Within mBEEF, CoPdAu2In (P3m1) (remark: not the ground state) is found to have a magnetic moment of 0.42 μB/atom.
LaCoAl5 (P4/mmm) was studied in optB88-vdW (remark: without LO-TO splitting), where its highest zone-center phonon equals 369 cm-1.
Within hybrid DFT (HSE06), tetragonal Fe₂B (under an applied pressure of 4 GPa) (remark: without LO-TO splitting) is found to have a highest zone-center phonon of 576 cm-1.
MgZn2WN4 (I-42m) was studied in PET-OMat-S (machine-learned potential), where its formation energy equals -0.52 eV/atom.
Within TM, IrSi2 (Cmce) is found to have a density of states within about 0.4 eV of the Fermi level of 0.234 states/eV per atom.
Within DFT (r2SCAN), Zn₃BeTe₄ (Pm, #6) is found to have a lowest optical phonon at the zone centre (negative if imaginary) of 45.71 cm⁻¹, a mean electronic relative permittivity of 7.453 and a long-wavelength refractive index (mean over directions) of 2.730.
Within hybrid DFT (HSE06), Ba2HfS2Se2 (I4/mmm) is found to have a volume of 28.8 Å³/atom.
Within DFT-PBEsol, TaHfO₄ (I4₁md, #109) (with the lattice vectors of HfVO₄) is found to have a lowest optical phonon at the zone centre (negative if imaginary) of -138.3 cm⁻¹.